Simulation summary

PBEsol predicts that Si-site Ga (Ga_Si) in GdRu2Si2 [I4/mmm] (10% Ga doping) has a lattice constant a of 4.159 Å, a lattice constant c of 9.565 Å, a mean distance from the doped site to its 5 nearest neighbours of 2.469 Å and a change in volume per atom of 0.768 %. r2SCAN gives Zr6RhAs2 [P31m] a lattice constant a of 7.589 Å and a lattice constant c of 3.604 Å. r2SCAN predicts that Ge10Si5C [Pm] has a lattice constant a of 6.663 Å, a lattice constant b of 3.839 Å and a lattice constant c of 12.72 Å. r2SCAN gives P-site Br (Br_P) in zinc blende BP (on 1 of 27 sublattice sites) a lattice constant a of 4.554 Å, a mean distance from the doped site to its 4 nearest neighbours of 2.253 Å and a change in volume per atom of 1.474 %.